{"compound": "Si2N2O", "space_group": "Cmc21", "system": "Mo substituting for Si, 1 in 24", "method": "hybrid DFT (HSE06)", "lattice constant a [Å]": 8.963, "lattice constant b [Å]": 5.521, "lattice constant c [Å]": 4.876, "mean distance from the doped site to its 4 nearest neighbours [Å]": 1.930, "change in volume per atom [%]": 1.476}
{"compound": "Nb5WCN5", "space_group": "Cm", "system": "neutral N vacancy (site 2 of 5), 36-atom cell", "method": "DFT-PBEsol", "density of states within about 0.4 eV of the Fermi level [states/eV per atom]": 0.290}
{"compound": "ZrPdGe", "space_group": "P21/m", "system": "(010) surface, 7.9 Å film", "method": "DFT-PBEsol", "density of states within about 0.2 eV of the Fermi level [states/eV per atom]": 0.623}
{"compound": "rhombohedral SrCu3", "space_group": "R-3m", "method": "DFT (r2SCAN)", "lattice constant a [Å]": 4.179, "lattice constant c [Å]": 15.71}
{"compound": "Ta2BSe2", "system": "isolated sheet", "method": "optB88-vdW", "work function [eV]": 5.26}
{"compound": "trigonal Pd2In3", "space_group": "P-3m1", "system": "Sn_Pd, Sn doping level: 25%", "method": "DFT (LDA)", "density of states within about 0.4 eV of the Fermi level [states/eV per atom]": 0.415}
{"compound": "hexagonal Ba3In3Ga2", "space_group": "P6_3/mmc", "system": "V_Ba× (18-fold site), 32 atoms per supercell", "method": "DFT-PBEsol", "density of states within about 0.4 eV of the Fermi level [states/eV per atom]": 0.580}
{"compound": "tetragonal CdIn2GeN4", "space_group": "I-42m", "method": "rSCAN", "hole mass (harmonic mean over directions) [m_e]": 0.170}
{"compound": "(11-20)-oriented rhombohedral PdNiF2 surface", "space_group": "R-3m", "system": "4.3 Å slab", "method": "DFT (r2SCAN)", "density of states within about 0.2 eV of the Fermi level [states/eV per atom]": 0.599, "spin polarisation near the Fermi level [%]": -98.73, "largest spin moment on one atom [μB]": 1.637}
{"compound": "Ba2ZrSnO6", "space_group": "Fm-3m", "method": "DFT (r2SCAN)", "remark": "doubtful: two programs disagree under PBEsol", "shear modulus (Hill average) [GPa]": 99.63, "Young's modulus (Hill average) [GPa]": 248.1, "Poisson's ratio (Hill average)": 0.245, "longitudinal speed of sound in a polycrystal [km/s]": 6.661, "transverse speed of sound in a polycrystal [km/s]": 3.869, "elastic Debye temperature [K]": 524.3}
{"compound": "rhombohedral Ga3PSb2", "space_group": "R3", "method": "PBEsol0+SOC", "calculated widest gap near the Fermi level [eV]": 0.718, "calculated gap between filled and empty levels [eV]": 0.718}
{"compound": "(010)-oriented monoclinic PbSnSTe surface", "space_group": "P2_1/m", "system": "6.5 Å slab", "method": "DFT-PBEsol", "electron affinity [eV]": 4.11}
{"compound": "(001)-oriented cubic BaPtGa surface", "space_group": "P2_13", "system": "3.4 Å slab", "method": "DFT (r2SCAN)", "work function [eV]": 2.93}
{"compound": "monoclinic LiH3SO", "space_group": "C2/m", "method": "DFT (LDA)", "remark": "doubtful: it includes the strain energy of another functional's geometry", "formation energy [eV per atom]": -0.97}
{"compound": "cubic Ca6InO8", "space_group": "Fm-3m", "system": "V_Ca×, 30 atoms per supercell", "method": "DFT-PBEsol", "density of states within about 0.4 eV of the Fermi level [states/eV per atom]": 0.903}
{"compound": "Y2Mn3FeGe4", "space_group": "C222", "method": "DFT-PBEsol", "formation energy [eV per atom]": -0.53}